DFT results

cubic NiSbTe (#198) / HSEsol / electronic DOS in a window of about ±0.4 eV centered on the Fermi energy: 0.398 states/eV per atom
rhombohedral In3GaN4 (11-20) (#166), film 6.4 angstroms in thickness / vdW-DF2 (remark: doubtful: it includes the strain energy of another functional's geometry) / surface energy: 0.81 J m⁻²